DFT results

AgBS$_2$ (space group No. 15) was studied in MS1, where its mean electron mass equals 0.81 m_e.

Within DFT (LDA), V2WMo (space group Fm-3m) (at 1.5 GPa) is found to have a density of states within about 0.2 eV of the Fermi level of 0.651 states/eV per atom and a mean Fermi velocity of 6.794 10⁵ m/s.

GaAl$_3$AsSb$_3$ (space group No. 160) (uniaxially strained by +3% along [1$\bar{1}$00]) was studied in TASK, where its calculated smallest direct gap equals 1.023 eV.

Within DFT (PBEsol), La$_2$Pd$_2$O$_5$ (space group No. 84) is found to have a mean electronic relative permittivity of 7.490 and a long-wavelength refractive index (mean over directions) of 2.737.